Simulation summary

ZnMgSe₂ (No. 115), point defect Feᵢ, ordered alloy by r2SCAN+rVV10 → nearest-neighbor Fe-Se distance (charge state +3) 2.42 angstrom, nearest-neighbor Fe-Se distance (charge state +2) 2.48 angstrom, nearest-neighbor Fe-Se distance (charge state +1) 2.40 angstrom, nearest-neighbor Fe-Se distance (charge state 0) 2.28 angstrom